Within r²SCAN, interstitial C at the coincidence interface of NiAl(110) with bcc Ta(110) (most stable site, one solute atom per 0.70 nm², matched at 2:3 surface cells, rotated by 0°, Ta strained by 0.1% and 0.1%) (remark: an idealized interface, with no sites tried inside the Ta) is found to have a nearest Ta neighbour distance from the C solute of 2.07 Å, a Q_Bader(C solute) of -1.81 e and a Voronoi atomic volume of segregated C of 10.8 Å³.

Within rev-vdW-DF2, the reaction chd* → cyclo[CH2CHCHCHCHCH]* + H* on Si-terminated tetragonal WSi2(112) (chd: 1,3-cyclohexadiene) (remark: not checked against measurements) is found to have an energy of reaction with all species adsorbed separately of 0.03 eV.

Within r2SCAN with HSE06 band edges, the As interstitial (As_i) in rhombohedral barium titanate (remark: a lower state may be missing; an unsure finite-size correction) is found to have a 0–0 transition energy for electron capture starting from charge state +5 of 2.56 eV, a d_FC (electron capture, initial charge state +5) of 1.24 eV, a mean phonon energy ħω for electron capture at q = +5 of 58 meV, a Huang–Rhys factor S (lower bound, electron capture, q = +5) of 21.5, a classical electron capture barrier for charge state +5 of 0.35 eV and an emission linewidth at 300 K for electron capture by the +5 charge state of 0.70 eV.

gaseous WF4⁻ (doublet, anion of: tungsten tetrafluoride) was studied in PBE0-D3(BJ)//ωB97X-D3(BJ), where its electronic energy of the quartet relative to the doublet equals 0.05 eV.